Calculated properties

Calculations on SnGeBi4Se8 in Cm with LDA (remark: doubtful: it includes the strain energy of another functional's geometry) yield a ΔHf of -0.37 eV/atom. With PET-OMat-S (machine-learned potential), we obtain for TaNb3Si4C8 in I-4m2 a ΔHf of 0.19 eV/atom. Calculations on a (001) slab of reidite (ZrSiO4) in I41/a, No. 88 (t_film = 8.0 Å) with PBE yield an ionisation energy of 7.37 eV. With PBE, we obtain for a (11-20) slab of rhombohedral Pb2CGe in R3m, No. 160 (t_film = 6.2 Å) a N(E) within ~0.2 eV of EF of 0.365 states/eV per atom. With WC, we obtain for the neutral Ge vacancy (next to 3 Ge and 1 Sn) in hexagonal SnGe3 in P63mc, No. 186 (32-atom supercell, Ge-rich conditions) (remark: doubtful: it includes the strain energy of another functional's geometry) a formation energy E_f of 1.33 eV. With PET-MAD-S 1.6 (machine-learned potential), we obtain for trigonal PdTeSe in P3m1, No. 156 an atomic volume of 22.7 Å³/atom. Calculations on the (11-20) surface of ZrTiN2 in R-3m (9.4 Å film) with optB88-vdW yield a work function Φ of 2.63 eV. With HSE06, we obtain for orthorhombic CrGaS2Br2 in Pmm2, No. 25 a net spin moment of 0.50 μB/atom. With PBEsol, we obtain for neutral antisite Al on the Ga sublattice (site 1 of 3) in trigonal AlGa3N2P2 in P3m1, No. 156 ((0001)-oriented, in-plane biaxial strain of +2.4%, supercell size 32 atoms) a N(E) within ~0.4 eV of EF of 0.070 states/eV per atom. With MACE-MPA-0 (machine-learned potential), we obtain for tetragonal Pt2GeSi in P4mm, No. 99 an atomic volume of 15.3 Å³/atom. Calculations on a (001) slab of cubic Zn in Fm-3m, No. 225 (t_film = 9.6 Å) with PBE yield a work function Φ of 4.45 eV. Experimentally, Zn (P63/mmc) has a work function of 4.2 eV (photoelectric emission). With SevenNet-l3i5 (machine-learned potential), we obtain for the neutral Zn vacancy (next to 1 S and 3 Se) in trigonal Zn2SSe in P3m1, No. 156 (biaxially strained by -3% in the (0001) plane, supercell of 36 atoms, pure-element chemical potentials) a formation energy E_f of 2.62 eV. Calculations on a (11-20) slab of trigonal Cd3SSeTe in P3m1, No. 156 (t_film = 8.8 Å) with PET-MAD-S 1.6+D3(BJ) (machine-learned potential) yield a surface formation energy of 0.41 J/m2. With PBEsol, we obtain for a (10-10) slab of trigonal KAgBr2 in P-3m1, No. 164 (t_film = 3.7 Å) a theoretical energy band gap of 2.27 eV. With PBE, we obtain for trigonal InAuPdSn in P3m1, No. 156 (remark: doubtful: it includes the strain energy of another functional's geometry) a ΔHf of -0.33 eV/atom. Calculations on a (010) slab of B19′ NiTi (t_film = 11.9 Å) with PBEsol yield a work function Φ of 4.35 eV.